## BaSrIn4S4Se4 [C222], at 4 GPa
HSE12 results
lowest ω_opt(Γ) (< 0 if imaginary): 40.38 cm-1

## HNaS [P21/m, #11]
r2SCAN results
lowest ω_opt(Γ) (< 0 if imaginary): 83.27 cm-1
average ε∞: 3.115
polarization-averaged long-wavelength refractive index: 1.765

## SOD-OZn
PBEsol results
lowest ω_opt(Γ) (< 0 if imaginary): 87.47 cm-1
mean κ_lat (T = 300 K): 16.88 W m⁻¹ K⁻¹
direction-averaged lattice contribution to the thermal conductivity at 300 K with every element isotopically pure: 17.64 W m⁻¹ K⁻¹
lab value: OZn (hexagonal, P63mc): thermal conductivity = 54 W/(m K) (300 K, mean over crystal axes)

## CdKRbTe2 [I-4m2, #119]
PBEsol results
lowest ω_opt(Γ) (< 0 if imaginary): 28.01 cm-1

## GaNaSe2 [I-42d, #122]
PBEsol results
lowest ω_opt(Γ) (< 0 if imaginary): 50.57 cm-1
average ε∞: 5.635
polarization-averaged long-wavelength refractive index: 2.374

## LaCoAl5 [P4/mmm], at 3 GPa
r2SCAN results
lowest ω_opt(Γ) (< 0 if imaginary): 147.7 cm-1

## LiNSeTh [R-3m, #166], strained +6.75% in shear between [11-20] and [1-100]
MACE-MPA-0+D3(BJ) (machine-learned potential) results
lowest ω_opt(Γ) (< 0 if imaginary): 80.95 cm-1

## CdLi2SSe2SiTe [Cm, #8]
r2SCAN results
lowest ω_opt(Γ) (< 0 if imaginary): 54.75 cm-1
average ε∞: 5.410
polarization-averaged long-wavelength refractive index: 2.326

## Pb2Cd2S3Te [Cm], +1.6% uniaxial strain along [010]
PET-MAD-S 1.6 (machine-learned potential) results
remark: doubtful: the cells may differ in a second way, such as a distortion that only some of them made, so their differences needn't come from the stated change
lowest ω_opt(Γ) (< 0 if imaginary): 32.48 cm-1

## Pt3S3SeTe2 [P3m1, #156], (0001) biaxial strain, ε = -2.4%
rVV10 results
lowest ω_opt(Γ) (< 0 if imaginary): 26.77 cm-1

## Co2Si2Y [I4/mmm, #139]
HSE06 results
lowest ω_opt(Γ) (< 0 if imaginary): 180.6 cm-1

## InN4Sc2Y [Pmmm, #47]
PET-OMAD-S (machine-learned potential) results
lowest ω_opt(Γ) (< 0 if imaginary): 122.7 cm-1

## MoS6TiW [P3m1, #156]
rVV10 results
lowest ω_opt(Γ) (< 0 if imaginary): 22.71 cm-1

## VCoGe [F-43m]
PBEsol results
lowest ω_opt(Γ) (< 0 if imaginary): 256.4 cm-1
linear birefringence (e-ray index minus o-ray index): 0.000

## Ba2Ga2NbO10Ta [P-1, #2], (001) biaxial strain, ε = +2.4%
PBEsol results
lowest ω_opt(Γ) (< 0 if imaginary): 62.93 cm-1
average ε∞: 4.504
polarization-averaged long-wavelength refractive index: 2.122

## AsPdRu [F-43m, #216]
optB86b-vdW results
lowest ω_opt(Γ) (< 0 if imaginary): 205.6 cm-1

## AsNaTe2Zr2 [R-3m, #166]
MACE-MPA-0 (machine-learned potential) results
lowest ω_opt(Γ) (< 0 if imaginary): 74.21 cm-1

## La6MoO12 [R-3], at 6 GPa
r2SCAN results
lowest ω_opt(Γ) (< 0 if imaginary): 88.77 cm-1
average ε∞: 4.651
polarization-averaged long-wavelength refractive index: 2.156
linear birefringence (e-ray index minus o-ray index): -0.072

## Ba3Bi2Ca3H3Sb [R32, #155], at a pressure of 8 GPa
HSE06 results
lowest ω_opt(Γ) (< 0 if imaginary): 48.38 cm-1

## Cs2HgSiSe4 [I-4], on the lattice of Cs2HgGeSe4
HSE06 results
lowest ω_opt(Γ) (< 0 if imaginary): 15.71 cm-1

## CuCNS [P63mc], +3.6% shear strain between [0001] and [1-100]
PBEsol results
lowest ω_opt(Γ) (< 0 if imaginary): 29.68 cm-1
average ε∞: 5.041
polarization-averaged long-wavelength refractive index: 2.245

## Na4H4TeSSe2 [Cm]
PET-OMat-S+D3(BJ) (machine-learned potential) results
lowest ω_opt(Γ) (< 0 if imaginary): 44.38 cm-1

## AsGaNa [C2/m, #12], (001) biaxial strain, ε = -3%
LDA results
lowest ω_opt(Γ) (< 0 if imaginary): 73.32 cm-1

## K4SiGeP4 [I222], +1% uniaxial strain along [001]
PBEsol results
lowest ω_opt(Γ) (< 0 if imaginary): 76.45 cm-1
average ε∞: 5.905
polarization-averaged long-wavelength refractive index: 2.430

## BiF6NO2 [Cmmm, #65], at a pressure of 6 GPa
r²SCAN+D3(BJ) results
lowest ω_opt(Γ) (< 0 if imaginary): -68.65 cm-1

## F8Ge2Ti [C2/m, #12]
rVV10 results
lowest ω_opt(Γ) (< 0 if imaginary): 43.88 cm-1

## Ca5OSb2Te [P4/mmm, #123]
SevenNet-0 (machine-learned potential) results
lowest ω_opt(Γ) (< 0 if imaginary): 43.65 cm-1

## BiCu3Se4 [C2/m, #12]
PET-OMAD-S (machine-learned potential) results
lowest ω_opt(Γ) (< 0 if imaginary): -39.38 cm-1

## Ba2CuAuO4 [P4/mmm]
PBEsol results
lowest ω_opt(Γ) (< 0 if imaginary): 70.46 cm-1

## SrHfV2O8 [C2/m], +1.5% uniaxial strain along [001]
PBEsol results
lowest ω_opt(Γ) (< 0 if imaginary): 33.68 cm-1
average ε∞: 3.860
polarization-averaged long-wavelength refractive index: 1.965

## AuCaSiZn2 [I4mm, #107], under uniaxial strain of -1.2% in the [100] direction
PBEsol results
lowest ω_opt(Γ) (< 0 if imaginary): 85.12 cm-1

## Ni2SnTa [Fm-3m, #225]
PET-OMat-S (machine-learned potential) results
lowest ω_opt(Γ) (< 0 if imaginary): 122.0 cm-1